Calculated properties

[HSE06] RbFe(O2)(S2O6) (space group P2/m): calculated Eg^dir = 2.47 eV, density ρ = 3.03 g cm⁻³
[HSEsol] Tl2CdGeTe4 (space group I-42m): formation energy = -0.31 eV atom⁻¹
[r²SCAN] Hf-Cr-Re compound Hf2Cr3Re (space group P63/mmc): site magnetic moment (max.) = 1.45 μ_B, magnetic polarization J = 0.02 T, magnitude of the spin polarisation of the Fermi-level density of states = 8 %, energy change from FM to the most stable non-FM ordering = -10.6 meV per magnetic atom
[PBE] K2ZnBr4 (space group P21/m): formation energy = -1.43 eV atom⁻¹
[r²SCAN] cesium hydride (Cs2H17) (space group P3), NM calculation: density ρ = 1.65 g cm⁻³, cohesive energy (E_coh) = 2.19 eV atom⁻¹
[r²SCAN] AgP2O6 (space group Pmc21): magnetic moment = 0.00 μB/atom
[PBE] Mo2BC (space group Cmcm): density ρ = 8.56 g cm⁻³, energy above the convex hull of competing phases = 50 meV/atom, cohesive energy (E_coh) = 6.95 eV atom⁻¹, N(EF) = 0.37 per eV per atom [experiment: density = 8.74 g/cm³ (from unit cell)]
[r²SCAN] GdRh4B4 (space group P42/nmc): formation energy = -0.62 eV atom⁻¹
[r²SCAN+U] rubidium manganate(VI) (space group C2/m) (remark: the magnetic order is undecided): site magnetic moment (max.) = 0.82 μ_B, magnetic polarization J = 0.09 T, energy change from FM to the most stable non-FM ordering = 0.0 meV per magnetic atom
[r²SCAN+rVV10] cesium thallium chloride (Cs3TlCl6) (space group R-3c): density ρ = 3.61 g cm⁻³, energy above the convex hull of competing phases = 25 meV/atom, cohesive energy (E_coh) = 3.10 eV atom⁻¹
[r²SCAN+rVV10] potassium europium sulfide (KEuS2) (space group R-3m): formation energy = -1.88 eV atom⁻¹
[HSE06] strontium dysprosium gallium oxide (Sr9Dy4Ga2O18) (space group P-3c1): formation energy = -2.90 eV atom⁻¹
[r²SCAN] lithium perchlorate (space group P-43m): formation energy = -0.55 eV atom⁻¹ [experiment: LiClO4 (Pnma): formation enthalpy = -380.74 kJ/mol, or -0.65768 eV/atom (298.15 K)]
[r²SCAN+U] V2O3F (space group Amm2): energy above the convex hull of competing phases = 5 meV/atom
[PBE] sodium iron arsenide (Na4Fe3As4) (space group P-42m): density ρ = 4.22 g cm⁻³, energy above the convex hull of competing phases = 33 meV/atom, cohesive energy (E_coh) = 3.10 eV atom⁻¹, N(EF) = 0.32 per eV per atom
[r²SCAN+U] nickel vanadium oxide (Ni2V4O13) (space group P-1): atomic volume = 13.7 Å^3/atom
[HSE06] K6BiH2I (space group Fm-3m): calculated Eg^dir = 1.99 eV
[HSE06+D3] VNBr2 (space group C2/m): atomic volume = 22.3 Å^3/atom
[r²SCAN+rVV10] Sr4O2TeSe (space group P4mm): density ρ = 4.77 g cm⁻³, energy above the convex hull of competing phases = 45 meV/atom, cohesive energy (E_coh) = 4.92 eV atom⁻¹
[r²SCAN] lithium calcium fluoride (Li3CaF5) (space group Cmcm): atomic volume = 10.0 Å^3/atom
[HSE06] rubidium lanthanum magnesium arsenide (RbLaMg7As6) (space group R3): calculated bandgap = 1.90 eV
[r²SCAN+U] copper chromium fluoride (CuCrF6) (space group P21/m): formation energy = -2.37 eV atom⁻¹
[r²SCAN] cerium thorium nitride (CeThN2) (space group I41/amd), NM calculation: rigidity modulus = 87 GPa, elastic modulus (E) = 222 GPa
[r²SCAN+rVV10] ordered Sr3Sb1.5P0.5 (space group R-3c): density ρ = 4.27 g cm⁻³, cohesive energy (E_coh) = 3.57 eV atom⁻¹